| Formula | Symmetry | Case | Theory | Remark | Result |
|---|---|---|---|---|---|
| decomposition of adsorbed MoOI₂ to adsorbed MoOI and adsorbed I on the silicon-terminated (101̄1) face of hexagonal MoSi₂ | - | - | r2SCAN+rVV10//rev-vdW-DF2 | this method puts whole depositions too far uphill; the surface itself rearranges | reaction energy for separately adsorbed reactants and products -0.14 eV |
| reaction Ru(cod)(CO)3(g) + 2 H2(g) → Ru(s) + 4 C2H4(g) + 3 CO(g) | - | cod: 1,5-cyclooctadiene | RPBE//rev-vdW-DF2 | this method missed its lab check, putting depositions too far uphill | electronic energy change of the reaction, ΔE 2.41 eV; reaction free energy at 200 °C with each gas at 1 bar -1.13 eV; reaction free energy at 300 °C with each gas at 1 bar -1.85 eV; reaction free energy at 400 °C with each gas at 1 bar -2.55 eV |
| amorphous InGaZnO₄ cooled from the melt at 270 K/ps | - | O atom (bonded to 2 In and 2 Ga at 1.89 to 2.23 Å), undefected host, quenched structure no. 3 | LAK on r2SCAN geometries | such values missed their lab check; a learned potential made the glass | NQCC C_Q for ¹⁷O -1.91 MHz |
| hexagonal La2O3 | P-3m1 | Ge on La's site next to N on O's site, charge +2, at a 4-fold site of O, C1 symmetry, local vibrational mode: the highest of 3 found about its light atoms, an asymmetric O-N-Ge stretch | r2SCAN meta-GGA | further local modes may be missing | KE(defect N)/KE(mode) 0.64; fractional contribution to the kinetic energy of the mode from one oxygen atom located 1.51 Å from the defect nitrogen 0.32; kinetic energy fraction of the mode localized on a Ge neighbor at 1.85 Å from the defect N 0.03; polar angle θ of the displacement relative to c (defect N) 50 degrees |
| loss of one I atom from adsorbed MoI₃ to the Mo(321) surface, leaving MoI₂* and I* | - | - | harmonic transition-state theory on rev-vdW-DF2 | this method missed its lab check on barriers; a bond is so stretched that an adsorbate may be little more than its pieces | 200 °C forward rate constant, log10(k/s⁻¹) 11.5; 300 °C forward rate constant, log10(k/s⁻¹) 11.6; 400 °C forward rate constant, log10(k/s⁻¹) 11.6 |
| Si–O bond cleavage in Si(OH)₂F-OSi(OH)₃ (a cluster model of SiO₂) by aqueous F⁻ in the presence of NH₄⁺ | - | associative mechanism, 3 additional explicit waters, preformed etchant complex at 1 mol/L | r2SCAN-D4/SMD//B3LYP-D4 | this method missed its lab check | G(reactant complex) − G(separated reactants) at 25 °C -18.2 kJ mol⁻¹; G_rel of the 1st TS (forming Si–F bond, 25 °C, zero at separated reactants) 11.2 kJ mol⁻¹; ΔG(INT) vs. separated reactants (adduct, 25 °C) -10.5 kJ mol⁻¹; ΔG of TS2 vs. separated reactants (Si–O cleavage, 25 °C) 39.6 kJ mol⁻¹; G_rel of the product complex (25 °C, reference: infinitely separated reactants) 1.7 kJ mol⁻¹ |
| H/Si(110) (H-capped everywhere but the reacting site) | - | band of the bend of SiH bonded to two Cl and Si (the lower in wavenumber of 2 such; one mode per cell) at the reacting site after the step SiHCl3(g) → SiHCl2* + Cl* (at two bonded surface atoms (bare Si and bare Si)), cell covering 1.3 square nanometres | DFT (PBEsol) | the product may have lower forms | band position (harmonic approximation) 706 cm⁻¹ |
| SiBr₃N(CH₃)₂(a) → N(CH₃)₂(a) + SiBr₃(a) at the Si-terminated WSi₂(112) surface, tetragonal polymorph | - | - | rev-vdW-DF2 | this method missed its lab check; the saddle is mainly another motion than the bond's breaking; further bonds break past the saddle | intrinsic activation energy of the surface step, from the adsorbed reactant 0.75 eV; Ea,app (from the gas-phase reactant) -0.30 eV |
| the gas-phase reaction NiCp2 + H2 → NiCpH + CpH | - | - | PBE0-D3(BJ) | not checked against measurements; the saddle lies below the separated products; oxidative addition wasn't searched | enthalpy of activation, ΔH‡, at T = 298 K for a single step, with separated reactants as the zero of enthalpy 143.0 kJ mol⁻¹; entropy of activation at 298 K and 1 bar (elementary step, from separated reactants) -91 J/(mol K) |
| monoclinic hafnium oxide | - | O self-interstitial, net spin moment: 0 μB for charge 0, 1 μB for charge -1 | r2SCAN meta-GGA | a lower electronic state was found; one charge is never the lowest (negative U); such values missed their lab check | relaxation energy in charge state 0, from the equilibrium geometry of charge state -1 2.20 eV |
| InSb (indium antimonide) | No. 216 | substitutional Sn on the Sb site at the (111) intrinsic stacking fault, charge state -1, relative to its bulk site on the lower-energy side of the polar fault | PBEsol on rescaled r2SCAN geometries (VASP) | not checked against measurements; uncertain by about 0.005 eV from the potential step across the fault | relative energy of the site in a hexagonally stacked layer 0.5 Å from the fault centre towards the anion-terminated face 0.020 eV; E_site at d = 3.3 Å from the fault center (cation-face side, hexagonal layer) 0.007 eV; relative energy of the site in a cubic-stacked layer 4.3 Å from the fault centre towards the anion-terminated face 0.003 eV |
| second intermediate in the aqueous cleavage of the In-O bond of In(OH)2(H2O)-OGa(OH)2(H2O) (a cluster model of an oxide of In, Ga, Zn or Sn, such as IGZO or ITO) by HF2⁻ | - | 3 further explicit waters, etchant at 1 mol/L, a path on which the metal first binds the new group; at this point: with the bond whole and a new group other than water on the metal | ωB97M-V/SMD//B3LYP-D4 | - | In-O Wiberg bond order (bond to the leaving group) 0.33; intrinsic atomic orbital (IAO) charge on the In center 1.60 e; IAO charge on the leaving O -0.88 e |
| reaction Ti(CH3NCH2)(N(CH3)2)* → Ti(N(CH3)2)* + CH3NCH2* on N/Ti-terminated TiN(100) | - | - | harmonic transition-state theory on r2SCAN+rVV10//rev-vdW-DF2 | the same calculation in rev-vdW-DF2 missed its lab check on barriers | 200 °C forward rate constant, log10(k/s⁻¹) -10.3; 300 °C forward rate constant, log10(k/s⁻¹) -6.1; 400 °C forward rate constant, log10(k/s⁻¹) -3.2; common logarithm of the rate constant of the back reaction in s⁻¹ per site, at 300 °C and unit coverages 12.8 |
| a-SiO₂ with an OH site density of 4.1 sites/nm² | - | reaction O-H* + MoOCl4 → O-MoOCl3* + HCl, A = 1.45 nm², P = 10 Pa | transition-state theory on ωB97M-V//r2SCAN+rVV10 | r2SCAN+rVV10 missed its lab check on sticking probabilities; one patch of a glass that a learned potential made; the slab has a lower form | common logarithm of the net per-site reaction rate in s⁻¹ at 150 °C, competition from other reactions ignored 3.3; common logarithm of the net per-site reaction rate in s⁻¹ at 250 °C, competition from other reactions ignored 2.4; common logarithm of the net per-site reaction rate in s⁻¹ at 350 °C, competition from other reactions ignored 1.9; common logarithm of the net per-site reaction rate in s⁻¹ at 450 °C, competition from other reactions ignored 1.5 |
| CaAl₂Ge₂ | No. 164 | r2SCAN-relaxed structure | PBEsol + Boltzmann transport with a constant relaxation time | the same calculation in r2SCAN missed its lab check on Hall coefficients for a constant mean free path; the mean Hall coefficient's sign depends on the scattering that is assumed; so anisotropic that a polycrystal's value can lie far from the mean | normal Hall coefficient at 295 K (low field along a, negative for n-type conduction) 6.98 ×10⁻¹⁰ m³/C; low-field ordinary Hall coefficient RH at 295 K for B ∥ c -8.98 ×10⁻¹⁰ m³/C; directional mean of the ordinary Hall coefficient for ωcτ ≪ 1 at 295 K (RH < 0 for electrons) 1.66 ×10⁻¹⁰ m³/C |
| HfZrO₄ (HZO) | No. 7 | N at an interstitial site, polar orthorhombic phase, Hf and Zr in alternate (001) planes, charge -2, spin 1/2, about C1 symmetry, nucleus: O with 1 N at 2.05 Å, 3 Zr at 2.12 to 2.75 Å and 1 Hf at 2.14 Å, part of the defect, 2.05 Å from the atom with the most spin | DD-PBE0 on HSE06 geometries | this charge is never the stable one | isotropic part of the ¹⁷O hyperfine tensor -85.6 MHz; A_dip(¹⁷O) (A∥ = A_iso + 2A_dip) -34.2 MHz; site spin magnetisation (Voronoi-cell integration) 0.209 electrons |
| single O₂ molecule in an interstitial position in amorphous 1:1 Ga-Zn oxide | - | void-adjacent site where it sits as triplet O₂ in charge state 0, neither O bonded to a metal, EF at the CBM, relative to O₂ gas | HSE06 hybrid DFT | a learned potential made the glass; not checked against measurements, and a related check on crystals missed; without dispersion; one site in one model; includes a lasting rearrangement of the glass | E^f (q = -2) -0.99 eV |
| a-In-Zn-O (cation ratio In:Zn = 1:3) | - | Zn atom (bonded to 4 O; 3.19 Å from the defect) at interstitial H (charge -1; as a hydroxyl; nearest metals Zn at 2.3 Å, Zn at 2.4 Å, In at 2.7 Å, Zn at 2.7 Å and Zn at 2.8 Å) | r2SCAN meta-GGA | not checked against measurements; a learned potential made the glass; it may ionize in a larger cell; metals trap two of the electrons, and in HSE06 such forms are almost never as stable as charge +1; without the cell's charged background, about 0.2 eV higher per unit of positive charge; with the core hole its sign may differ | Zn 1s BE shift (initial state only) vs. mean Zn BE of the defect-free film 0.23 eV; initial-state chemical shift of the Zn 1s XPS binding energy from the same atom's defect-free value -0.04 eV |
| orthorhombic Hf₀.₅Zr₀.₅O₂ sandwiched between W(001) electrodes with 6.0 additional O atoms/nm² | - | O atom (bonded to 1 Hf at 2.09 Å and 2 W at 2.09 to 2.14 Å; 1.4 Å outside the electrode's outer plane that the polarization points away from) in a stack | LAK ΔSCF on r2SCAN geometries | atoms' shifts narrowly missed their lab check; one small model of the interface; the stack has a lower, rebuilt form; the shift's zero is unsure by a few tenths of an eV | O 1s photoelectron peak shift in binding energy, zeroed at the mean line 3 to 5.5 Å into the orthorhombic Hf₀.₅Zr₀.₅O₂ from the metal -0.43 eV |
| an isolated pair of neutral V and Sr atoms | - | lowest electronic state found, classical scattering by the repulsive part of the potential, by centre-of-mass energy | scalar-relativistic ωB97M-V | not checked against measurements | momentum-transport cross section for collisions at 100 eV 4.03 Å²; momentum-transport cross section for collisions at 300 eV 2.47 Å²; momentum-transport cross section for collisions at 1000 eV 1.30 Å²; momentum-transport cross section for collisions at 3000 eV 0.639 Å² |
| amorphous In-Ga-Zn-O (In:Ga:Zn = 2:1:1) | - | In atom (bonded to 5 O and 1 H; to 6 O without the defect; 2.07 Å from the defect) at an O vacancy holding two H (charge +2; as one H on metal and a hydroxyl; the missing O was bonded to 3 In and 1 Zn; nearest metals Zn at 1.8 Å, In at 2.1 Å, In at 2.4 Å, In at 2.4 Å and Ga at 3.8 Å) | LAK on r2SCAN geometries | such values missed their lab check, which had only other elements; a learned potential made the glass | QCC C_Q for In-115 328 MHz |
| second transition state in the aqueous cleavage of the Si-O bond of Si(OH)3-OGa(OH)2(H2O) (a cluster model of a silicate of Ga) by HF with H3O⁺ | - | 3 further explicit waters, etchant at 1 mol/L, its parts already together, associative path; at this point: 2 H transfers | ωB97M-V/SMD//B3LYP-D4 | - | Si-O Wiberg bond order (bond to the leaving group) 0.74; intrinsic atomic orbital (IAO) charge on the Si center 1.89 e; IAO charge on the leaving O -1.02 e |
| the gas-phase oxidative addition Pt(acac)2 + H2 → PtH2(acac)2 | - | acac: acetylacetonate | ωB97X-D3(BJ) | - | hydrogen–hydrogen distance for the ruptured bond in the reaction product 2.04 Å; Mayer bond index of the former H–H bond in the product 0.02; length of the newly formed Pt–H bond in the product 1.53 Å; Mayer bond order of the product's new platinum–hydrogen bond 0.92; q(Pt) (Hirshfeld, product) 0.50 e |
| Li and P co-doped wurtzite GaN (4.17% and 4.17% of cation sites, respectively) | - | σ = 0, monodomain, single SQS configuration, Ga₄₄Li₂P₂N₄₈ | HSE06 hybrid DFT | not checked against measurements | 33 component of the piezoelectric stress tensor e 0.74 C/m²; 31 component of the piezoelectric stress tensor e -0.40 C/m²; 15 component of the piezoelectric stress tensor e -0.28 C/m²; piezoelectric modulus e31,f of a laterally clamped film -0.58 C/m² |
| a-InGaZnO (In:Ga:Zn = 4:2:3) with one O atom replaced by Cl | - | O site originally coordinated by two Ga (1.89, 1.92 Å) and two In (2.29, 2.30 Å), Fermi level at the CBM, relative to ½Cl₂ and ½O₂ | HSE06 (relaxed in HSE06) | a learned potential made the glass; not checked against measurements; one site in one model; includes a lasting rearrangement of the glass | E^f (q = -1) 4.54 eV |
| gaseous SnMe3(dmae) | - | name: (2-dimethylaminoethoxo)trimethyltin | ωB97M-V//ωB97X-D3(BJ) | the ion is at best metastable | proportion of the added electron's orbital lying outside the occupied shells of the free atoms at the optimized anion geometry 6 %; r_rms (added-electron orbital, anion at its optimized geometry) 2.2 Å |
| CH₃NC(ads) on RuAl(100) with Al termination | - | - | r2SCAN+rVV10//rev-vdW-DF2 | the same calculation in rev-vdW-DF2 missed its lab check | E_f [CH₄(g)/NH₃(g)/H₂(g) reference] 3.30 eV |
| isolated slab of 6 cation layers cut parallel to the (001) plane of β-Ga₂O₃ (space group C2/m) | - | indexed with a = 12.2 Å, b = 3.0 Å, c = 5.8 Å, clean slab biaxially strained by -2% | r2SCAN+rVV10 | not checked against measurements; the k-mesh can miss a band edge | ionisation energy I (mean of top and bottom faces) 7.12 eV; electron affinity referenced to the mean vacuum level of the two surfaces 5.58 eV; calculated band gap (counting any surface states) 1.54 eV |
| gaseous Ru(OH)4 | - | name: tetrahydroxoruthenium | ωB97M-V//ωB97X-D3(BJ) | - | ground state multiplicity M 1 |
| Mg on Ga's site near the interface of amorphous SiO₂ on amorphous InGaZnO₄ (model 2) | - | at a depth of 3.9 Å in amorphous InGaZnO₄ from interface 1 | TASK | one site in one model; shallow levels aren't counted | equilibrium trap charge state with EF at Ev of a-InGaZnO₄ 1 e; most stable charge state when EF lies at the CBM of a-InGaZnO₄ -1 e |
| amorphous In-Ga-Zn-O (In:Ga:Zn = 2:1:3) | - | O atom (bonded to 2 In, 1 Ga and 1 Zn; 3.79 Å from the defect) at an O vacancy holding one H (charge -1; as H on metal; the missing O was bonded to 1 In and 2 Zn; nearest metals Zn at 1.9 Å, Zn at 2.2 Å, In at 2.4 Å, In at 2.8 Å and Zn at 3.1 Å) | r2SCAN meta-GGA | such values missed their lab check; a learned potential made the glass; it may ionize in a larger cell; metals trap two of the electrons, and in HSE06 such forms are almost never as stable as charge +1 | NQCC C_Q for ¹⁷O 3.34 MHz; asymmetry parameter η of the electric field gradient tensor 0.71 |
| formation of CH₄* and Pt* from Pt(CH₃)* and H* on the Si-terminated (011) surface of PtSi (lattice constants b < a < c) | - | - | harmonic transition-state theory on RPBE//rev-vdW-DF2 | the saddle is only one stage's, and another may be higher; DFT didn't follow the whole path | log10 of the site-normalized forward rate constant in s⁻¹ at unit coverages, 200 °C 4.1; log10 of the site-normalized forward rate constant in s⁻¹ at unit coverages, 300 °C 5.8; log10 of the site-normalized forward rate constant in s⁻¹ at unit coverages, 400 °C 7.0; common logarithm of the rate constant of the back reaction in s⁻¹ per site, at 300 °C and unit coverages 11.0 |